Calculated properties

1. HfAc$_{3}$As$_{5}$ in No. 176: r²SCAN theoretical E$_{gap}$ 0.00 eV
2. CrLiNaO$_{3}$ in No. 70: r²SCAN+U theoretical E$_{gap}$ 0.99 eV